Calculated properties

Compound	Symmetry	Theory	Result
LiAlH4	I41/a	r2SCAN+rVV10	elastic constant C11 64.9 GPa; elastic constant C12 11.3 GPa; elastic constant C13 10.4 GPa; elastic constant C33 44.4 GPa; elastic constant C44 12.6 GPa; elastic constant C66 18.4 GPa
BaRhPtGe2	I-4m2	r2SCAN	worst-axis ρ_0λ 25.7 ×10⁻¹⁶ Ω m²
K₃Nd₂SbTe₆	C2/m	r2SCAN+rVV10	m_e* (DOS) 3.3 m0; CB effective density of states at 300 K 1.5e+20 cm⁻³; energy separation to the next conduction band 0.06 eV; hole effective mass 1.5 m0; hole DOS mass m_dh 5.1 m0; effective density of states in the valence band at 300 K 2.9e+20 cm⁻³
TaNb5Mo4	P4/mmm	r2SCAN	mean Ta Bader volume 18.5 Å³; mean Nb Bader volume 15.5 Å³; mean Mo Bader volume 18.3 Å³
Sc₂ZrSe	Cmcm	r2SCAN	mean Sc Bader volume 13.9 Å³; mean Zr Bader volume 29.5 Å³; mean Se Bader volume 25.8 Å³
YCo4Ga	F-43m	r2SCAN	Bader partial charge averaged over Y sites 1.55 e; Bader partial charge averaged over Co sites -0.37 e; Bader partial charge averaged over Ga sites -0.09 e
CeMg₂Rh₃	P3̄m1	r2SCAN	interband ε_2 at 0.5 eV 43; interband ε_2 at 0.75 eV 53; interband ε_2 at 1 eV 44; interband ε_2 at 1.25 eV 34; interband ε_2 at 1.5 eV 28; interband ε_2 at 2 eV 25
LiVP₂Se₆	C2	r2SCAN+rVV10	average electron effective mass 2.90 m0
SrIrPdSn₂	P4/nmm	r2SCAN	main component V_zz of the EFG tensor at Sr 1.76 ×10²¹ V/m²; asymmetry parameter η of the Sr EFG tensor 0.00; magnitude of C_Q(Sr) 12.9 MHz; highest-frequency Sr NQR line 2.16 MHz; main component V_zz of the EFG tensor at Pd 7.94 ×10²¹ V/m²; asymmetry parameter η of the Pd EFG tensor 0.00
LuZrGe₄	Amm2	r2SCAN	DOS at E_F 0.27 per eV per atom
Y₄CuTe₂Se	P2/m	r2SCAN+rVV10	average interband ε₂ between 800 and 2500 nm 21
Ca₂GaBiP	P2₁/m	r2SCAN+rVV10	Fermi-level DOS projected onto Ca 3d orbitals (per eV per Ca atom) 0.26; Fermi-level DOS projected onto Ga 4s orbitals (per eV per Ga atom) 0.097; Fermi-level DOS projected onto Ga 4p orbitals (per eV per Ga atom) 0.51; Fermi-level DOS projected onto Bi 6s orbitals (per eV per Bi atom) 0.020; Fermi-level DOS projected onto Bi 6p orbitals (per eV per Bi atom) 0.43; Fermi-level DOS projected onto P 3p orbitals (per eV per P atom) 0.21
V₂MnFe	P4/mmm	r2SCAN	elastic constant C11 236 GPa; elastic constant C12 46.8 GPa; elastic constant C13 49.1 GPa; elastic constant C33 237 GPa; elastic constant C44 96.9 GPa; elastic constant C66 98.0 GPa
PbInCrF₆	P3̄1c	HSE06	computed bandgap 3.13 eV
CaCuGe₂O₆	P2₁/c	r2SCAN	average electron effective mass 42.00 m0
La₃BiN	P6₃/mmc	r2SCAN+rVV10	Fermi-level DOS projected onto La 5d orbitals (per eV per La atom) 0.84; Fermi-level DOS projected onto La 4f orbitals (per eV per La atom) 0.097; Fermi-level DOS projected onto Bi 6s orbitals (per eV per Bi atom) 0.010; Fermi-level DOS projected onto Bi 6p orbitals (per eV per Bi atom) 0.11; Fermi-level DOS projected onto N 2p orbitals (per eV per N atom) 0.081